ordered AlSb<sub>0.75</sub>As<sub>0.25</sub> in P-43m, #215, Zn atom occupying an Al lattice site (Zn<sub>Al</sub>), chemically ordered alloy by r²SCAN+rVV10 -> nearest-neighbour Zn–As distance, charge state 0 2.45 Å, zinc displacement from the lattice site in the 0 charge state 0.10 Å